Simulation summary

With r2SCAN, we obtain for PdPt$_{4}$Au (P4/mmm, No. 123) a real part of the dielectric function at 633 nm of -20 and an imaginary part of the relative permittivity at 633 nm of 20.

Calculations on WMo$_{8}$ (I4/mmm, No. 139) with r2SCAN yield a real part of the dielectric function at 633 nm of 3.5 and an imaginary part of the relative permittivity at 633 nm of 31.

Calculations on NbTeSe (P3m1, No. 156) with r2SCAN+rVV10 yield a real part of the dielectric function at 633 nm of 3.0 and an imaginary part of the relative permittivity at 633 nm of 7.1.

With r2SCAN, we obtain for La$_{2}$Ir$_{2}$In$_{3}$ (C2/m, No. 12) a real part of the dielectric function at 633 nm of 3.3 and an imaginary part of the relative permittivity at 633 nm of 17.

Calculations on CaFe$_{3}$Si$_{2}$ (P6/mmm, No. 191) with r2SCAN yield a real part of the dielectric function at 633 nm of -2.1 and an imaginary part of the relative permittivity at 633 nm of 20.

With r2SCAN, we obtain for Ca$_{4}$PtZn (C2/c, No. 15) a real part of the dielectric function at 633 nm of -10 and an imaginary part of the relative permittivity at 633 nm of 8.1.

Calculations on ScZrC (P21/c) with r2SCAN yield a real part of the dielectric function at 633 nm of 0.95 and an imaginary part of the relative permittivity at 633 nm of 9.2.

Calculations on Hf5MoZn4 (P4/mmm) with r2SCAN yield a real part of the dielectric function at 633 nm of 5.0 and an imaginary part of the relative permittivity at 633 nm of 24.

With r2SCAN+rVV10, we obtain for Y$_{3}$As$_{2}$ (P$\bar{3}$m1, No. 164) a real part of the dielectric function at 633 nm of 1.3 and an imaginary part of the relative permittivity at 633 nm of 8.1.

With r2SCAN, we obtain for Y$_{8}$CAs$_{3}$Se$_{4}$ (R$\bar{3}$m, No. 166) a real part of the dielectric function at 633 nm of 6.3 and an imaginary part of the relative permittivity at 633 nm of 1.8.

With r2SCAN, we obtain for orthorhombic LaScCu10 (Pmmm, No. 47) a real part of the dielectric function at 633 nm of -4.8 and an imaginary part of the relative permittivity at 633 nm of 10.

With r2SCAN, we obtain for BaZnSi (P-6m2) a real part of the dielectric function at 633 nm of 0.40 and an imaginary part of the relative permittivity at 633 nm of 11.